First-principles data

cubic aluminum arsenide was studied in DFT-r2SCAN, where its one-third of the trace of the high-frequency dielectric tensor equals 8.211, its polarization-averaged long-wavelength refractive index equals 2.865 and its signed birefringence (n$_{ε}$ − n$_{ω}$) equals 0.000. As measured, it has an electronic permittivity of 8.16 (300 K) and a refractive index of 3.1 (approximate).